{"compound": "amorphous InGaZnO4", "system": "Ga atom (bonded to 4 O; 3.40 Å from the defect) at an O vacancy (charge +2; the missing O was bonded to 1 In, 1 Ga and 1 Zn; nearest metals In at 1.7 Å, Zn at 2.1 Å, Zn at 3.0 Å, Ga at 3.1 Å and Ga at 3.4 Å)", "method": "r²SCAN", "remark": "not checked against measurements; a learned potential made the glass; includes a lasting rearrangement of the glass; without the cell's charged background, about 0.2 eV higher per unit of positive charge; with the core hole its sign may differ", "initial-state gallium 1s core-electron binding energy minus its mean value in the film without defects [eV]": -0.40, "initial-state Ga 1s core-level binding energy shift relative to the same atom in the defect-free structure [eV]": 0.07}